At the WC level, rhombohedral Cd2Zn3S4Se in R3m (under 1 GPa) shows an electron effective mass m* of 0.14 m_0. According to AM05, trigonal GaAlN2 in P3m1 has an electron effective mass m* of 0.23 m_0. According to PBE+D3(BJ), alpha-trilithium hexahydroaluminate (uniaxial strain ∥ [0001]: +3%) has an electron effective mass m* of 0.62 m_0. According to DFT-PBE, α-lithium aluminium oxide has an electron effective mass m* of 0.50 m_0. According to DFT-r2SCAN, orthorhombic Ba3HfTi2O9 in Pmm2 has an electron effective mass m* of 0.89 m_0. According to PBE+D3, rhombohedral Sb3AsSe3 in R3m (uniaxial strain ∥ [1-100]: -2.4%) (remark: doubtful) has an electron effective mass m* of 1.23 m_0. According to DFT-PBE, trigonal InBN2 in P3m1 has an electron effective mass m* of 0.17 m_0. According to DFT-r2SCAN, double perovskite MgPb2TeO6 in Fm-3m has an electron effective mass m* of 0.49 m_0. According to DFT-PBEsol, rhombohedral HfZrO4 (hafnium zirconate) in R-3m (under 4.5 GPa) has an electron effective mass m* of 0.81 m_0. According to DFT-PBEsol, orthorhombic Sr2ZrSnO6 in Pmm2 (under 6 GPa) has an electron effective mass m* of 0.33 m_0. According to DFT-r2SCAN, monoclinic In4GaAlN6 in Cm (uniaxial strain ∥ [100]: -1.2%) has an electron effective mass m* of 0.11 m_0. At the DFT-PBE level, In2AlAs3 in Pm (remark: doubtful: the gap is so narrow that the bands may be inverted) shows an electron effective mass m* of 0.03 m_0.